Simulation summary

| Formula | Symmetry | Functional | Result |
|---|---|---|---|
| SrAl2Sb2O7 | R32 | DFT-r2SCAN | mass per unit volume 4.26 g/cm^3; E_hull (compound itself excluded from the hull) 25 meV per atom; cohesive energy Ec 5.36 eV per atom |
| Nd3RuO7 | Amm2 | DFT-r2SCAN | mass per unit volume 6.96 g/cm^3 |